Task: estimate the PET-MAD-S 1.6+D3(BJ) (machine-learned potential) result for ordered InTe0.5Se0.5 in P3m1 (P3m1 order with 17% unlike pairs).
Answer: modulus of rigidity (Hill average) 14.90 GPa, Hill Young's modulus EH 37.76 GPa, highest zone-center phonon frequency of the computed cell 219.3 cm⁻¹, ΔE relative to the P-6m2 ordered structure (33% unlike pairs) 3.227 meV/atom and Poisson's ratio (Voigt–Reuss–Hill average) 0.267

Task: estimate the vdW-DF-cx result for K3MoTe4 in I-43m.
Answer: N(E) within ~0.2 eV of EF 0.532 states/eV per atom, spin polarization ratio near the Fermi energy 65.51 % and largest atomic spin magnetic moment 0.729 μ_B